{"compound": "Zn2Ge2AsSb3", "space_group": "#5", "method": "PET-OMat-S (machine-learned potential)", "volume per atom [Å³ per atom]": 28.0}